gallium nitride with an amorphous Ta2Zr2O9 overlayer; DFT-r2SCAN (remark: a learned potential made the glass); dielectric film density: 6.254 g/cc; high-frequency dielectric constant of the insulator: 4.120
tetragonal tantalum phosphide (103)/hexagonal Ti2AlC(0001) interface; r2SCAN+rVV10; interface separation energy: 4.34 J m-2; shortest interatomic distance across the interface: 2.32 Å; work function difference (TaP minus Ti2AlC): 0.16 eV
silicon(001) covered by ditantalum silicide, with B segregation; r2SCAN with HSE06 band edges (remark: this method failed its lab check); electron barrier height: 0.36 eV; hole barrier height: 0.76 eV
tetragonal InGaP2(100) [zincblende (110)]/monoclinic HgCdO2(11-1) heterostructure; r2SCAN+rVV10 with HSE06 band edges; hole barrier from InGaP2 into HgCdO2: 1.41 eV; electron barrier from HgCdO2 into InGaP2: 1.34 eV
Pm-3m MgAg(100) on I41/amd Mg2NF(001); r2SCAN+rVV10 (remark: this method failed a lab check: work of separation); interface separation energy: 0.91 J m-2
Co3Ru/amorphous hafnium oxide; r2SCAN with HSE06 band edges (remark: a learned potential made the glass; doubtful); hole barrier height: 3.569 eV
sodium(110) on top of TiSi-terminated pentatitanium trisilicide (0001) (Mn5Si3 type); r2SCAN+rVV10; work of interfacial separation per unit area: 1.18 J m-2; adhesion energy Wad (capped at twice the metal's surface energy): 0.53 J m-2; contact angle θ: 0 deg; film–substrate separation: 2.42 Å
diamond(001) covered by ZrCu5; DFT-r2SCAN; energy per unit interface area: 3.15 J m-2
tetragonal CuMnAs(001)/hexagonal beryllium oxide (10-10) interface; r2SCAN+rVV10; shortest interatomic distance across the interface: 2.08 Å; interface dipole (ID): 1.26 eV
gallium arsenide (110) covered by MgAu; DFT-r2SCAN; energy per unit interface area: 0.73 J m-2
crystalline Re3Mo on amorphous HfO2 with 7 O/nm² between them; DFT-r2SCAN (remark: a learned potential made the glass); separated-electrode WF: 5.704 eV; ideal work of separation with unrelaxed surfaces: 2.607 J m-2
rhombohedral ScAlCO(01-12)/rhombohedral TiNb3O6(11-20) interface; r2SCAN+rVV10; interface separation energy: 1.02 J m-2; shortest interatomic distance across the interface: 2.02 Å; interface dipole (ID): -0.98 eV